Computed values

A (11-20) slab of CrWN2 (space group R3m) (film thickness 7.1 Å) was studied in r²SCAN (remark: not the ground state), where its surface energy γ equals 2.16 J m-2.
Cd_V in MgV2O4 (space group I4_1/amd) (on 1 of 8 sublattice sites) was studied in r²SCAN (remark: doubtful: the smearing may have much effect on the result), where its total magnetic moment per cell equals 1.149 μ_B.
Within HSE, a (110) slab of YScCu (space group I4mm) (film thickness 9.4 Å) is found to have a computed band gap E_g of 0.00 eV.
Within MVS, Nb2Cr (space group I4/mmm) is found to have an electronic DOS in a window of about ±0.4 eV centered on the Fermi energy of 1.114 states/eV per atom.
Ge2Si5C5 (space group P3m1) was studied in r2SCAN+SOC, where its electronic DOS in a window of about ±0.4 eV centered on the Fermi energy equals 0.099 states/eV per atom.
Y2PtGa2 (space group C2/m) was studied in LDA (remark: doubtful: it includes the strain energy of another functional's geometry), where its formation energy equals -0.95 eV/atom.
A (001) slab of monazite-type strontium selenate (film thickness 10.4 Å) was studied in r²SCAN, where its surface energy γ equals 0.43 J m-2.
V_Nb^{0} in Li5NbO5 (space group C2/c) (44 atoms/cell) was studied in r2SCAN+D3(BJ), where its total magnetic moment per cell equals 3 μ_B and its highest spin magnetic moment among all atomic sites equals 0.727 μ_B.
Experiment gives Nb3MnS6 (P6322) a = 5.782, c = 12.629 Å (ordered 2s-NbS2 superstructure, X-ray powder diffraction). Within r²SCAN, Nb3MnS6 (space group P6_322) is found to have a cell length a of 5.823 Å and a cell parameter along the c axis of 12.56 Å.
H_i^{0} in Mn2Zn5Ga (space group Pbam) (32-atom supercell, referenced to the pure elements) was studied in LDA (remark: doubtful: it includes the strain energy of another functional's geometry), where its formation energy E_f equals 0.08 eV.
V_As^{0} (site 1 of 4) in ordered GaP0.5As0.5 (space group P1) (32-atom supercell, referenced to the pure elements) was studied in r2SCAN+D4, where its formation energy E_f equals 3.89 eV.
HfZrVS6 (space group Cm) was studied in HSE06+D3(BJ), where its highest spin magnetic moment among all atomic sites equals 1.077 μ_B.
Within LDA, V_As^{0} (site 2 of 4) in In3Ga2AlAs6 (space group Pmm2) (24-atom supercell, referenced to the pure elements) (remark: doubtful: it includes the strain energy of another functional's geometry) is found to have a formation energy E_f of 2.79 eV.
Within r²SCAN, a (110) slab of TaIr (space group P4/mmm) (film thickness 6.0 Å) is found to have an electronic DOS in a window of about ±0.2 eV centered on the Fermi energy of 1.130 states/eV per atom.
A neutral Si vacancy in BaNi2Si (space group P63/mmc) (32-atom cell, from the pure elements) was studied in GGA-PBEsol, where its formation energy E_f equals 3.56 eV.
V_In^{0} (site 2 of 2) in In2Al2P3As (space group P3m1) (32 atoms/cell) was studied in LDA, where its highest spin magnetic moment among all atomic sites equals 0.233 μ_B.
B_i^{0} in Sr4ZnIn (space group P4/mmm) (24 atoms/cell) was studied in HSEsol, where its electronic DOS in a window of about ±0.4 eV centered on the Fermi energy equals 0.650 states/eV per atom.
Within r²SCAN, Sb_Si in Mn2CoSi (space group Pmmm) (on 1 of 8 sublattice sites) (remark: doubtful) is found to have an energy of substitution of 2.00 eV.
A (100) slab of LaCuAuGe2 (space group I-4m2) (film thickness 10.7 Å) was studied in r²SCAN, where its surface energy γ equals 1.24 J m-2.
Au5AgSi (space group P4/mmm) was studied in AM05, where its electronic DOS in a window of about ±0.4 eV centered on the Fermi energy equals 0.304 states/eV per atom.
CaMg2Au2 (space group P4/mmm) was studied in AM05, where its electronic DOS in a window of about ±0.4 eV centered on the Fermi energy equals 0.453 states/eV per atom.
A (0001) slab of Ta5Mo2 (space group R-3m) (film thickness 6.5 Å) was studied in LDA, where its electronic DOS in a window of about ±0.2 eV centered on the Fermi energy equals 1.551 states/eV per atom.
Experimentally, undoped TaN (ε, hexagonal, P-62m) has a band gap of 0 eV (a metal, no gap). S_N in TaN (tantalum nitride) (space group I4_1md) (on 1 of 18 sublattice sites) was studied in HSE (remark: doubtful: the k-points may have missed a band edge, or a crossing of bands), where its computed largest spacing between adjacent energy levels near the Fermi level equals 0.729 eV and its computed E_LUMO − E_HOMO equals 0.000 eV.
Within LDA, V_Zr^{0} (site 1 of 2) in Zr6C5O (space group C2/m) (36-atom supercell, referenced to the pure elements) (remark: doubtful: it includes the strain energy of another functional's geometry) is found to have a formation energy E_f of 7.77 eV.